When CdSe in Fm-3m (+1.8% shear strain between [110] and [001]) is calculated with HSEsol (remark: doubtful), the theoretical bandgap energy is 0.20 eV. In experiments on unstrained CdSe (phase not stated), the band gap is 1.74 eV (direct, approximate).
When Sn₈Bi₂AsP₃ in Pm is calculated with PBEsol, the heat of formation is -0.02 eV/atom.